PBEsol ΔSCF on r2SCAN+rVV10 geometries run on bare Rh(111) slab, surface Rh atom (bonded to 9 Rh, and to C and Ni of the adsorbate; 0.2 Å above the adsorbate-free surface's top heavy atom; one of 2 alike) beside the adsorbed product of the step Ni(CO)4 → Ni(CO)3* + CO*, coverage 1.01 per nm² (remark: its lab check passed, but had no case like this; the product may have lower forms) finished: Rh 3d5/2 core-level binding energy (CLBE, Fermi-level reference, aligned to one measured peak) = 307.39 eV, Rh 3d5/2 CLS relative to the substrate component = 0.17 eV